We ran r2SCAN on SrRuIrAs2 in I-4m2 and found that its formation energy is -0.77 eV atom⁻¹.